the gas-phase dissociative ionization e⁻ + RhCp(CO)(PF3) → RhCp(CO)⁺ + PF3 + 2 e⁻ by B2GP-PLYP-D3(BJ)//ωB97X-D3(BJ) (remark: not checked against measurements) → 0 K thermochemical threshold energy 9.53 eV
gas-phase electron-impact dissociative ionization BH(NH2)2 + e⁻ → NH2⁺ + BH(NH2) + 2e⁻ by PBE0-D3(BJ)//ωB97X-D3(BJ) (remark: not checked against measurements) → 0 K thermochemical threshold energy 16.48 eV
the gas-phase ion-pair formation e⁻ + RuF2(NH2) → RuF2⁻ + NH2⁺ + e⁻ by r2SCAN-D4//ωB97X-D3(BJ) (remark: not checked against measurements; a ground state's spin is unsure) → 0 K thermochemical threshold energy 11.36 eV
the gas-phase dissociative electron attachment e⁻ + Nb(NtBu)H2 → Nb(NtBu)H⁻ + H by r2SCAN-D4//ωB97X-D3(BJ) (remark: not checked against measurements; a ground state's spin is unsure) → 0 K thermochemical threshold energy 2.14 eV
gas-phase dissociative ionization e⁻ + TMDSO → (CH3)2SiHOSi(CH3)2 + H⁺ + 2 e⁻, parent molecule: 1,1,3,3-tetramethyldisiloxane by CCSD(T)//ωB97X-D3(BJ) (remark: not checked against measurements) → 0 K thermochemical threshold energy 17.63 eV
gas-phase dissociative electron attachment e⁻ + CoCp(PH3) → CoCp⁻ + PH3 by r2SCAN-D4//ωB97X-D3(BJ) (remark: not checked against measurements; a structure keeps a stray imaginary mode) → 0 K thermochemical threshold energy 0.90 eV
gas-phase ion-pair formation e⁻ + Ru(allyl)I → Ru(allyl)⁺ + I⁻ + e⁻ by ωB97M-V//ωB97X-D3(BJ) (remark: not checked against measurements) → 0 K thermochemical threshold energy 6.45 eV
gas-phase ion-pair formation e⁻ + SiH3(NEt2) → SiH2(NEt2)⁺ + H⁻ + e⁻ by PBE0-D3(BJ)//ωB97X-D3(BJ) (remark: not checked against measurements) → 0 K thermochemical threshold energy 9.19 eV
the gas-phase dissociative electron attachment e⁻ + Sn(SH)3 → Sn(SH)2 + SH⁻ by CCSD(T)//ωB97X-D3(BJ) (remark: not checked against measurements) → 0 K thermochemical threshold energy -1.06 eV
the gas-phase dissociative electron attachment e⁻ + CrOF4 → CrF4 + O⁻ by r2SCAN-D4//ωB97X-D3(BJ) (remark: not checked against measurements; the double hybrid and the other functionals disagree) → 0 K thermochemical threshold energy 1.19 eV
dissociative electron attachment to gas-phase GaFCl yielding F⁻ and GaCl by ωB97M-V//ωB97X-D3(BJ) (remark: not checked against measurements) → 0 K thermochemical threshold energy -0.33 eV
gas-phase ion-pair formation e⁻ + Ir(hfac) → Ir⁺ + hfac⁻ + e⁻, hfac: hexafluoroacetylacetonato by ωB97M-V//ωB97X-D3(BJ) (remark: not checked against measurements; includes a large, rough spin-orbit shift; a ground state's spin is unsure) → 0 K thermochemical threshold energy 8.21 eV
gas-phase electron-impact dissociative ionization e + AlF(OH)2 → AlF(OH)⁺ + OH + 2e by B2GP-PLYP-D3(BJ)//ωB97X-D3(BJ) (remark: not checked against measurements) → 0 K thermochemical threshold energy 13.37 eV
the gas-phase ion-pair formation e⁻ + TaOF2 → TaF2⁺ + O⁻ + e⁻ by CCSD(T)//ωB97X-D3(BJ) (remark: not checked against measurements) → 0 K thermochemical threshold energy 14.73 eV
dissociative electron ionisation of an isolated MoHF molecule into MoF⁺, atomic hydrogen and 2 outgoing electrons by CCSD(T)//ωB97X-D3(BJ) (remark: not checked against measurements) → 0 K thermochemical threshold energy 10.57 eV
Ag⁻ formation from gaseous Ag(C2H4) by electron attachment with loss of neutral C2H4 by B2GP-PLYP-D3(BJ)//ωB97X-D3(BJ) (remark: not checked against measurements) → 0 K thermochemical threshold energy -1.03 eV
dissociative ionization of gaseous SiCl3I into SiCl2I + Cl⁺ + 2 e⁻ by electron impact by ωB97M-V//ωB97X-D3(BJ) (remark: not checked against measurements) → 0 K thermochemical threshold energy 17.59 eV
gas-phase dissociative ionization e⁻ + SnMe3(NHtBu) → SnMe2(NHtBu)⁺ + CH3 + 2 e⁻ by B2GP-PLYP-D3(BJ)//ωB97X-D3(BJ) (remark: not checked against measurements) → 0 K thermochemical threshold energy 8.68 eV
gas-phase dissociative ionization e⁻ + TaO(OMe)3 → TaO(OMe)2 + OCH3⁺ (rearranged) + 2 e⁻ by B2GP-PLYP-D3(BJ)//ωB97X-D3(BJ) (remark: not checked against measurements) → 0 K thermochemical threshold energy 12.23 eV
gas-phase ion-pair formation e⁻ + SiMe2(SMe) → SiMe(SMe)⁺ + CH3⁻ + e⁻ by ωB97M-V//ωB97X-D3(BJ) (remark: not checked against measurements) → 0 K thermochemical threshold energy 9.98 eV
gas-phase dissociative ionization e⁻ + GaCl2(NMe2) → GaCl2 + NMe2⁺ + 2 e⁻ by B2GP-PLYP-D3(BJ)//ωB97X-D3(BJ) (remark: not checked against measurements; a ground state's spin is unsure; the ion is taken intact, though it has a lower isomer) → 0 K thermochemical threshold energy 12.05 eV
dissociative electron attachment to gas-phase WCl5(AsH3) yielding Cl⁻ and WCl4(AsH3) by B2GP-PLYP-D3(BJ)//ωB97X-D3(BJ) (remark: not checked against measurements) → 0 K thermochemical threshold energy -0.74 eV
gas-phase ion-pair formation e⁻ + Ta(NtBu)F → TaF⁻ + NtBu⁺ (rearranged) + e⁻ by ωB97M-V//ωB97X-D3(BJ) (remark: not checked against measurements; spin-contaminated) → 0 K thermochemical threshold energy 11.20 eV
dissociative electron ionisation of an isolated ZrF4(OH2) molecule into ZrF3(OH2)⁺, atomic fluorine and 2 outgoing electrons by ωB97M-V//ωB97X-D3(BJ) (remark: not checked against measurements) → 0 K thermochemical threshold energy 12.97 eV
the gas-phase dissociative ionization e⁻ + n-C5H12 → nBu + CH3⁺ + 2 e⁻, parent molecule: pentane by ωB97M-V//ωB97X-D3(BJ) → 0 K thermochemical threshold energy 13.52 eV
the gas-phase dissociative electron attachment e⁻ + Te(CF3)Cl → TeCl + CF3⁻ by PBE0-D3(BJ)//ωB97X-D3(BJ) (remark: not checked against measurements) → 0 K thermochemical threshold energy 0.48 eV
gas-phase dissociative ionization e⁻ + SnMe3(OH) → SnMe2(OH)⁺ + CH3 + 2 e⁻ by r2SCAN-D4//ωB97X-D3(BJ) (remark: not checked against measurements) → 0 K thermochemical threshold energy 9.31 eV
gas-phase ion-pair formation e⁻ + BCl2(NMe3) → BCl2⁻ + NMe3⁺ + e⁻ by B2GP-PLYP-D3(BJ)//ωB97X-D3(BJ) (remark: not checked against measurements) → 0 K thermochemical threshold energy 7.92 eV
the gas-phase dissociative ionization e⁻ + CoH2Cl → CoH2 + Cl⁺ + 2 e⁻ by PBE0-D3(BJ)//ωB97X-D3(BJ) (remark: not checked against measurements; a ground state's spin is unsure; a species has a lower, rearranged form) → 0 K thermochemical threshold energy 15.10 eV
the gas-phase dissociative electron attachment e⁻ + In(OAc)3 → In(OAc)2 + OAc⁻ by PBE0-D3(BJ)//ωB97X-D3(BJ) (remark: not checked against measurements) → 0 K thermochemical threshold energy 0.88 eV
dissociative ionization of gaseous CHF2CHF2 into CHF2CHF + F⁺ + 2 e⁻ by electron impact, parent molecule: 1,1,2,2-tetrafluoroethane by B2GP-PLYP-D3(BJ)//ωB97X-D3(BJ) (remark: this method's mean absolute error is over its lab check's limit) → 0 K thermochemical threshold energy 22.35 eV
the gas-phase ion-pair formation e⁻ + IrMeCl3 → IrCl3⁻ + CH3⁺ + e⁻ by B2GP-PLYP-D3(BJ)//ωB97X-D3(BJ) (remark: not checked against measurements; a ground state's spin is unsure) → 0 K thermochemical threshold energy 8.76 eV